When an In atom (with a share of the trapped electrons; neighbours O at 2.13, 2.16, 2.26, 2.34 and 2.47 Å; nearest metal In at 2.96 Å; 3.86 Å from the defect) at an O vacancy holding one H (charge -1; as H on metal; the missing O was bonded to 3 In; nearest metals In at 1.9 Å, In at 2.0 Å, In at 2.2 Å, Zn at 3.0 Å and In at 3.1 Å) in amorphous InGaZnO<sub>4</sub> (a-InGaZnO<sub>4</sub>) is calculated with HSE06 ΔSCF on r2SCAN geometries (remark: not checked against measurements; a learned potential made the glass; it may ionize in a larger cell; metals trap two of the electrons, and in HSE06 such forms are almost never as stable as charge +1; without the cell's charged background, about 0.2 eV higher per unit of positive charge), the In 3d XPS binding energy shift vs. the mean over In atoms in the defect-free film is -0.14 eV.